Calculations on the BiSe2(100)/Ge(100) interface with r²SCAN+rVV10 with HSE06 band edges yield a valence offset (film less substrate) of -0.500 eV and a conduction offset (film less substrate) of -0.227 eV.

Calculations on P-3m1 PtS2(0001) on R-3m RbHoO2(0001) with r²SCAN+rVV10 with HSE06 band edges (remark: 4f levels left out) yield a valence offset (film less substrate) of -0.194 eV and a conduction offset (film less substrate) of -4.06 eV.

Calculations on R-3 La4Ti3O12(10-14) on Cmc21 SrBi2Ta2O9(100) with r²SCAN+rVV10 with HSE06 band edges yield a valence offset (film less substrate) of -0.0250 eV and a conduction offset (film less substrate) of 0.735 eV.

With r²SCAN+rVV10 with HSE06 band edges, we obtain for the WS2(0001)/RbSmSe2(0001) interface (remark: 4f levels left out) a valence offset (film less substrate) of -1.09 eV and a conduction offset (film less substrate) of -2.10 eV.

With r²SCAN+rVV10 with HSE06 band edges, we obtain for I41/amd BaCu2O2(112) on Fm-3m CaF2(111) a valence offset (film less substrate) of 4.95 eV and a conduction offset (film less substrate) of -1.95 eV.

With r²SCAN+rVV10 with HSE06 band edges, we obtain for the Na3AgO2(110)/InP(110) interface a valence offset (film less substrate) of -0.310 eV and a conduction offset (film less substrate) of 0.603 eV.

Calculations on the BaHfN2(001)/ZnSe(100) interface with r²SCAN+rVV10 with HSE06 band edges yield a valence offset (film less substrate) of 0.680 eV and a conduction offset (film less substrate) of 0.481 eV.

With r²SCAN+rVV10 with HSE06 band edges, we obtain for the cubic CdS(110)/K3AuO(110) interface a valence offset (film less substrate) of -1.42 eV and a conduction offset (film less substrate) of -0.722 eV.

With r²SCAN+rVV10 with HSE06 band edges, we obtain for the ScAlN2(110) [wurtzite (10-10)]/Li3NbO4(110) interface a valence offset (film less substrate) of 2.36 eV and a conduction offset (film less substrate) of 1.08 eV.

With r²SCAN+rVV10 with HSE06 band edges, we obtain for the RbO(001)/MgO(100) interface a valence offset (film less substrate) of 4.49 eV and a conduction offset (film less substrate) of 1.29 eV.

Calculations on P-4m2 AlGaAs2(100) [zincblende (110)] on Ibam Na3AgO2(110), fit 2 with r²SCAN+rVV10 with HSE06 band edges yield a valence offset (film less substrate) of 0.302 eV and a conduction offset (film less substrate) of -0.243 eV.

Calculations on the Co3O4(110)/BiFeO3(11-20) interface with r²SCAN+rVV10 with HSE06 band edges yield a valence offset (film less substrate) of 0.380 eV and a conduction offset (film less substrate) of 0.201 eV.

Calculations on the BiGaO3(100)/Si2N2O(110) interface with r²SCAN+rVV10 with HSE06 band edges yield a valence offset (film less substrate) of 0.517 eV and a conduction offset (film less substrate) of -3.19 eV.

Calculations on the PbSe(100)/RbLaS2(10-14) interface with r²SCAN+rVV10 with HSE06 band edges yield a valence offset (film less substrate) of 1.68 eV and a conduction offset (film less substrate) of -1.44 eV.

With r²SCAN+rVV10 with HSE06 band edges, we obtain for the NiTiO3(10-11)/rhombohedral Al2O3(01-12) interface a valence offset (film less substrate) of 1.11 eV and a conduction offset (film less substrate) of -2.92 eV.

With r²SCAN+rVV10 with HSE06 band edges, we obtain for the Bi2GeTe4(0001)/BaB2O4(11-20) interface a valence offset (film less substrate) of 2.26 eV and a conduction offset (film less substrate) of -4.12 eV.